DFT results

At the HSEsol level, Zn2CuCa2P3 in #194 shows a net magnetic moment μ of 0.00 μB/atom. According to DFT-PBEsol, Ti6GeTe2 in #189 (remark: the magnetic order is undecided) has a net magnetic moment μ of 0.13 μB/atom. At the r2SCAN+rVV10 level, Ba2ZnPb in Fm-3m shows a net magnetic moment μ of 0.00 μB/atom. At the DFT-PBE level, Ba3Te4 in #71 shows a net magnetic moment μ of 0.00 μB/atom. At the DFT-r2SCAN level, TaOsLi2O6 in #7 shows a net magnetic moment μ of 0.00 μB/atom. According to DFT-r2SCAN, Fe2MnN in #139 has a net magnetic moment μ of 0.48 μB/atom. According to DFT-r2SCAN, Na2LiAlH6 in P21/c has a net magnetic moment μ of 0.00 μB/atom. According to DFT-r2SCAN, Hf in P6/mmm has a net magnetic moment μ of 0.00 μB/atom. At the r2SCAN+rVV10 level, Fe8Gd8Br3 in #156 (remark: the magnetic order is undecided) shows a net magnetic moment μ of 0.00 μB/atom. According to r2SCANh, vanadium(IV) fluoride (VF4) in #14 has a net magnetic moment μ of 0.00 μB/atom. At the r2SCAN+rVV10 level, HgYBr3 in #147 shows a net magnetic moment μ of 0.00 μB/atom. According to DFT-r2SCAN, Cs2Tc3FeAs4 in P4/nmm has a net magnetic moment μ of 0.00 μB/atom. At the r2SCAN+rVV10 level, NiSi5P4 in #82 shows a net magnetic moment μ of 0.00 μB/atom. According to r2SCAN+U, tungsten(III) fluoride (WF3) in #227 has a net magnetic moment μ of 0.00 μB/atom. According to DFT-PBEsol, Cr3GeN in #113 (remark: the magnetic order is undecided) has a net magnetic moment μ of 0.10 μB/atom. According to r2SCAN+U, Pt2NiMgO6 in #65 has a net magnetic moment μ of 0.00 μB/atom.